Calculated properties

- Al-doped SiGe (F-43m, 7.3×10²⁰ cm⁻³, 3.12% of Ge sites substituted), long-range-ordered alloy, regularly spaced neutral dopants, constrained to the pristine r2SCAN cell, no SO coupling: TASK on r2SCAN geometries (remark: the same calculation in HSE06 missed its lab check) calculated bandgap shift upon doping, measured between the host-like band edges -0.058 eV